RbNaMgF4 (P4/mmm) by DFT-PBEsol → cell volume per atom 16.9 Å3/atom
rhombohedral GeSi13 (R3m), -2% uniaxial strain parallel to [1-100] by Tersoff (force field) → cell volume per atom 20.0 Å3/atom
ZrTiSi2 (P2/m) by DFT-PBEsol → ⟨d⟩ from the Si site to its 12 NNs 2.836 Å
monoclinic Li4NiPdAs4 (C2/m) by WC → electronic DOS in a window of about ±0.2 eV centered on the Fermi energy 0.195 states/eV per atom
tetragonal PtS (P4_2/mmc), [110], [001] shear strain component = +5.4% by DFT (LDA) → theoretical energy gap 0.49 eV; vs experiment: unstrained PtS (P42/mmc): optical gap = 0.8 eV (298 K)
rhombohedral Al3V2As3 (R32) by DFT-PBEsol → electronic DOS in a window of about ±0.2 eV centered on the Fermi energy 0.548 states/eV per atom, degree of spin polarisation around EF -39.54 %, largest atomic spin magnetic moment 1.061 μB
orthorhombic HfGeO4 (Cmmm) by DFT-PBEsol → electron effective mass m* 0.34 m0
tetragonal RuNi (P4/mmm), +3% uniaxial strain parallel to [100] by DFT-PBEsol (remark: without LO-TO splitting) → highest phonon wavenumber at q = 0 (without LO–TO splitting) 242 cm⁻¹